## cubic SrTiO₃, +1% isotropic strain within the (001) plane
DFT-PBE results
theoretical VBM–CBM gap: 1.7 eV
measured: unstrained SrTiO3 (perovskite, Pm-3m): band gap = 3.25 eV (indirect)